Calculated properties

Mg2Au4SeS7 in P1 by DFT-HSE06 → formation energy from the elements -0.41 eV/atom